Simulation summary

crystal, space group, case, functional, work function [eV]
antiperovskite PtCu3N(310), -, -, r2SCAN, 4.93
MnSn2, I4/mcm, (101) surface, r2SCAN, 4.16
PtGaTe3Cl(0001), P-3m1, -, r²SCAN+D4, 6.00
La5Sn3Se(11-22), P63/mcm, -, LDA, 3.24
IrPt3Si2(110), I-42d, -, r2SCAN, 5.11
β-Nb2N(10-10), -, -, r2SCAN, 3.25
Fe4GaAl5, Pmmm, (001) surface, r2SCAN, 4.30
hexagonal Laves phase Mn2Co3Ge(10-11), P63/mmc, -, r2SCAN, 3.96